Calculated properties

Formula	Space group	System	Theory	Remark	Net p spin on the atom (in its PAW sphere) [electrons]
monoclinic hafnium oxide	P2$_1$/c, No. 14	Fe replacing Hf (FeHf), charge 0, spin 2, about C1 symmetry, nucleus: O with 1 Fe at 1.89 Å and 2 Hf at 2.08 to 2.09 Å, 1.89 Å from the atom with the most spin	HSE06	the ground state is unsure	-0.062
alpha-quartz SiO2	P3221	F on O's site next to Sn on Si's site, charge 0, spin 1/2, about C1 symmetry, nucleus: O with 1 Si at 1.59 Å and 1 Sn at 1.93 Å, 1.93 Å from the atom with the most spin	HSE06	-	0.085
beta-silicon nitride	P6$_3$/m, No. 176	Ge replacing Si adjacent to O in an interstitial position (Ge$_{Si}$–O$_{i}$), charge -1, spin 1/2, about C1 symmetry, nucleus: N with 3 Si at 1.74 to 1.75 Å, 2.54 Å from the atom with the most spin	HSE06	this charge is never the stable one	0.037
α-alumina	R-3c, No. 167	Ge replacing Al (GeAl), charge -2, spin 1/2, about C3 symmetry, nucleus: O with 4 Al at 1.87 to 1.99 Å, 2.86 Å from the atom with the most spin, mean of 3 alike	HSE06	this charge is never the stable one	0.024
rutile SnO2	P42/mnm	vacancy of Sn, charge -1, spin 1/2, about C1 symmetry, nucleus: O with 3 Sn at 2.05 to 2.09 Å, 2.57 Å from the atom with the most spin	HSE06	the state is in doubt	0.028
Si2N2O	Cmc21	Al on Si's site next to interstitial H, charge -1, spin 1/2, about C1 symmetry, nucleus: O with 2 Si at 1.61 to 1.63 Å, 2.46 Å from the atom with the most spin	HSE06	this charge is never the stable one	0.015
HfZrO4	Pc	vacancy of O next to a vacancy of Zr, polar orthorhombic phase, Hf and Zr in alternate (001) planes, charge -1, spin 1/2, on the O site with 1 Hf and 2 Zr at a mean 2.11 Å, about C1 symmetry, nucleus: O with 2 Hf at 2.10 to 2.11 Å and 1 Zr at 2.11 Å, 2.7 Å from the atom with the most spin	HSE06	this charge is never the stable one	0.018
ZnO (zinc oxide)	-	N replacing O (NO), charge +1, spin 1, about C1 symmetry, nucleus: O with 4 Zn at 1.92 to 2.00 Å, 3.18 Å from the atom with the most spin	HSE06	this charge is never the stable one	0.044
monoclinic gallium oxide	-	N replacing O (NO), charge 0, spin 1/2, on the O site with 3 Ga at a mean 1.87 Å, about Cs symmetry, nucleus: N with 3 Ga at 1.88 to 1.96 Å, part of the defect and with the most spin	HSE06	-	0.574
InGaZnO$_4$ (IGZO)	P2/m, No. 10	F replacing O adjacent to F in an interstitial position (F$_{O}$–F$_{i}$), Ga and Zn ordered in rows, charge +2, spin 1, on the O site with 2 Ga and 2 Zn at a mean 1.99 Å, about C1 symmetry, nucleus: O with 1 Ga at 1.82 Å and 2 Zn at 2.10 to 2.13 Å, 5.79 Å from the atom with the most spin	HSE06	the defect's images may have set the spin's place	0.422
GaN (gallium nitride)	-	vacant Ga site adjacent to H in an interstitial position (Va$_{Ga}$–H$_{i}$), charge 0, spin 1, about Cs symmetry, nucleus: N with 3 Ga at 1.88 to 1.89 Å, 3.41 Å from the atom with the most spin	HSE06	-	0.086
MgO (magnesium oxide)	-	vacant Mg site adjacent to H in an interstitial position (Va$_{Mg}$–H$_{i}$), charge 0, spin 1/2, about C4v symmetry, nucleus: O with 5 Mg at 2.14 to 2.23 Å, with the most spin	HSE06	HSE06, which gave the structure, may spread the hole too far	0.621
monoclinic ZrO2	P21/c	interstitial N, charge -2, spin 1/2, about C1 symmetry, nucleus: O with 4 Zr at 2.14 to 2.28 Å, 2.89 Å from the atom with the most spin	HSE06	this charge is never the stable one	0.006
anatase (titanium dioxide)	-	Cu replacing Ti (CuTi), charge +2, spin 5/2, about Cs symmetry, nucleus: O with 2 Ti at 1.92 to 1.94 Å and 1 Cu at 1.93 Å, 1.93 Å from the atom with the most spin	HSE06	a lower, rearranged state exists	0.125
cubic yttrium oxide	-	vacant O site adjacent to a vacant O site (VO–VO), charge -1, spin 1/2, about C2 symmetry, nucleus: O with 4 Y at 2.22 to 2.32 Å, 4.58 Å from the atom with the most spin, mean of 2 alike	HSE06	-	0.004
rutile germanium dioxide	-	vacant O site (VO), charge +1, spin 1/2, about C2v symmetry, nucleus: O with 3 Ge at 1.86 to 1.95 Å, 1.86 Å from the atom with the most spin	HSE06	this charge is never the stable one	0.064